First-principles data

When Pd2Pt2Au3 [C2/m] is calculated with r2SCAN, the absorption cross section per unit volume of a small sphere in water from 400 to 700 nm is 17 μm²/μm³ and the absorption cross section per unit volume of a small sphere in water from 700 to 1350 nm is 3.1 μm²/μm³.
We ran r2SCAN on Fe2Ni3Rh [Cmmm] and found that its absorption cross section per unit volume of a small sphere in water from 400 to 700 nm is 10 μm²/μm³ and its absorption cross section per unit volume of a small sphere in water from 700 to 1350 nm is 3.9 μm²/μm³.
We ran r2SCAN on BaInSn [P63/mmc] and found that its absorption cross section per unit volume of a small sphere in water from 400 to 700 nm is 16 μm²/μm³ and its absorption cross section per unit volume of a small sphere in water from 700 to 1350 nm is 4.2 μm²/μm³.
When GdNiAl [P-62m] is calculated with r2SCAN, the absorption cross section per unit volume of a small sphere in water from 400 to 700 nm is 16 μm²/μm³ and the absorption cross section per unit volume of a small sphere in water from 700 to 1350 nm is 5.8 μm²/μm³.
We ran r2SCAN on MgCu5 [Cmmm] and found that its absorption cross section per unit volume of a small sphere in water from 400 to 700 nm is 30 μm²/μm³ and its absorption cross section per unit volume of a small sphere in water from 700 to 1350 nm is 1.0 μm²/μm³.
When MgCu2Ga [Fm-3m] is calculated with r2SCAN, the absorption cross section per unit volume of a small sphere in water from 400 to 700 nm is 9.4 μm²/μm³ and the absorption cross section per unit volume of a small sphere in water from 700 to 1350 nm is 8.9 μm²/μm³.
We ran r2SCAN on Ru4GaAl3 [Pmmm] and found that its absorption cross section per unit volume of a small sphere in water from 400 to 700 nm is 27 μm²/μm³ and its absorption cross section per unit volume of a small sphere in water from 700 to 1350 nm is 2.4 μm²/μm³.
We ran r2SCAN on Ca6Pt5 [Immm] and found that its absorption cross section per unit volume of a small sphere in water from 400 to 700 nm is 31 μm²/μm³ and its absorption cross section per unit volume of a small sphere in water from 700 to 1350 nm is 4.9 μm²/μm³.
When V6SiSb [Pm-3] is calculated with r2SCAN, the absorption cross section per unit volume of a small sphere in water from 400 to 700 nm is 11 μm²/μm³ and the absorption cross section per unit volume of a small sphere in water from 700 to 1350 nm is 3.6 μm²/μm³.
When KYB12 [Fm-3m] is calculated with r2SCAN, the absorption cross section per unit volume of a small sphere in water from 400 to 700 nm is 5.2 μm²/μm³ and the absorption cross section per unit volume of a small sphere in water from 700 to 1350 nm is 0.25 μm²/μm³.
When ZrI3 [P63/mcm] is calculated with r2SCAN+rVV10, the absorption cross section per unit volume of a small sphere in water from 400 to 700 nm is 2.1 μm²/μm³ and the absorption cross section per unit volume of a small sphere in water from 700 to 1350 nm is 9.7 μm²/μm³.
We ran r2SCAN on NiAgIn [Cmcm] and found that its absorption cross section per unit volume of a small sphere in water from 400 to 700 nm is 18 μm²/μm³ and its absorption cross section per unit volume of a small sphere in water from 700 to 1350 nm is 7.7 μm²/μm³.